DFT results

[r²SCAN] NaTlInNbTe4 [I222, no. 23]: formation enthalpy = -0.50 eV/atom
[PET-MAD-S 1.6 (machine-learned potential)] Pb6SnTe7 [R-3m, no. 166]: formation enthalpy = -0.49 eV/atom
[r²SCAN] MgHgSnPbP4 [I-4, no. 82]: formation enthalpy = -0.12 eV/atom
[GGA-PBEsol] Mg2PdAg [P4/mmm]: formation enthalpy = -0.48 eV/atom
[MACE-MPA-0 (machine-learned potential)] MoW2Rh5 [Amm2, no. 38]: formation enthalpy = -0.22 eV/atom
[GGA-PBEsol] Sn4N [Cmmm, no. 65]: formation enthalpy = 0.27 eV/atom
[MACE-MPA-0 (machine-learned potential)] TaAu [P4/nmm, no. 129]: formation enthalpy = -0.10 eV/atom
[LDA] Cu2CdHfS2Se2 [Fmm2] (remark: doubtful: it includes the strain energy of another functional's geometry): formation enthalpy = -0.67 eV/atom
[HSE06] LaZr2CoIr [Cmcm, no. 63]: formation enthalpy = -0.40 eV/atom
[GGA-PBEsol] Ga2SiS [I-42d, no. 122]: formation enthalpy = -0.26 eV/atom
[PBEsol+D3(BJ)-ATM] Heusler HfPd2Sn [Fm-3m]: formation enthalpy = -0.79 eV/atom
[r2SCAN+D3(BJ)] scandium sesquiselenide (Sc2Se3) [R-3m, no. 166]: formation enthalpy = -1.93 eV/atom
[PET-OMat-S (machine-learned potential)] ordered Sn1.5Si0.5C3 [R3m, no. 160]: formation enthalpy = 0.96 eV/atom
[r²SCAN] Si5GeS12 [C2, no. 5]: formation enthalpy = -0.72 eV/atom
[r²SCAN] LaAu4In2 [I4/mmm, no. 139]: formation enthalpy = -0.57 eV/atom
[LDA] Cs2RbNbSe3Te [Cm, no. 8]: formation enthalpy = -1.03 eV/atom
[rSCAN] Ti2VC2Si [P63mc]: formation enthalpy = -0.86 eV/atom
[vdW-DF] Ba3SrTa2Se9 [P-3m1, no. 164]: formation enthalpy = -1.49 eV/atom
[LAK] Y2Mn2FeCoGe4 [C222, no. 21] (remark: doubtful: it includes the strain energy of another functional's geometry): formation enthalpy = -0.45 eV/atom
[r2SCAN+D3(BJ)-ATM] Sr2HfSnO6 [C2/m]: formation enthalpy = -3.13 eV/atom
[r2SCAN+SOC] Hf2ZrN [Immm]: formation enthalpy = -0.98 eV/atom
[PET-OMAD-S (machine-learned potential)] K2CdSiSe4 [I-42m, no. 121]: formation enthalpy = -0.73 eV/atom
[MS-PBEl] 4H-stannic sulfide (remark: doubtful: it includes the strain energy of another functional's geometry): formation enthalpy = -0.34 eV/atom; vs measured: SnS2 (berndtite, P-3m1): formation enthalpy -40 kcal/mol
[PET-OMat-S (machine-learned potential)] MgGeSb2 [I-42d]: formation enthalpy = -0.05 eV/atom
[MS0] W4GaGeC2 [P-6m2, no. 187] (remark: doubtful: it includes the strain energy of another functional's geometry): formation enthalpy = 0.22 eV/atom
[r2SCAN+rVV10] ZnSiO3 [R32]: formation enthalpy = -2.33 eV/atom; vs measured: ZnSiO3 (phase not stated): formation enthalpy -1260 kJ/mol (298 K)
[SCAN] LiScC [F-43m, no. 216]: formation enthalpy = -0.40 eV/atom
[LDA] VCr2 [I4/mmm]: formation enthalpy = -0.09 eV/atom
[rVV10] MgCdZnS3 [P3m1, no. 156] (remark: doubtful: it includes the strain energy of another functional's geometry): formation enthalpy = -1.05 eV/atom
[WC] Au3TaSe2Te2 [Cmm2, no. 35] (remark: doubtful: it includes the strain energy of another functional's geometry): formation enthalpy = -0.24 eV/atom
[mBEEF] MgPbF6 [Fm-3m, no. 225]: formation enthalpy = -2.71 eV/atom
[HSE06] Cu2CdSiO3Se [Cm, no. 8] (remark: doubtful: it includes the strain energy of another functional's geometry): formation enthalpy = -1.18 eV/atom